Simulation summary

Q: What does r2SCAN meta-GGA give for Li2Cu (P4/mmm)?
A: The ρ is 2.975 g/cc, the average distance from each atom to its closest neighbor is 2.625 Å, the cell length a is 2.625 Å, the lattice parameter c is 12.54 Å and the mean bond length between the Li site and its 12 nearest neighbours is 2.798 Å.

Task: estimate the DFT (PBEsol) result for NbRuCu (P6_3/mmc).
Answer: ρ 10.15 g/cc, average distance from each atom to its closest neighbor 2.533 Å, cell length a 4.266 Å, lattice parameter c 5.346 Å and mean bond length between the Cu site and its 11 nearest neighbours 2.686 Å